DFT results

| Crystal | Symmetry | Case | Theory | Remark | Result |
|---|---|---|---|---|---|
| InAlP2 | P-4m2 | F on P's site | r2SCAN | - | Bader charge on F for defect charge state q = +2 -0.92 e; Bader charge on F for defect charge state q = 0 -1.00 e; Bader charge on F for defect charge state q = -1 -1.00 e; Bader charge on F for defect charge state q = -2 -0.94 e |
| interstitial F in a TiN(001)/m-ZrO₂(010)/TiN(001) stack with an excess of 5.5 O per nm² | - | 2.4 Å inside the electrode from interface 1, 9.2×10¹³ per cm² | LAK | one site in one model; the defect moves or rebonds away from this site | atoms-in-molecules (AIM) net charge on the fluorine atom -0.87 e |